Experimentally, unstrained Fe3 Y1 (PuNi3 type, R-3m) has a = 5.133, c = 24.6 Å.
Q: What does PBE give for Fe3 Y1 (space group R-3m) (+0.8% biaxial strain in the (0001) plane)?
A: The unit-cell edge length a is 5.130 Å, the c is 24.14 Å, the mass density is 6.966 g/cc, the average distance from each atom to its closest neighbor is 2.581 Å, the smallest first-neighbour distance of iron is 2.446 Å and the first-shell Fe bond distance (max.) is 2.574 Å.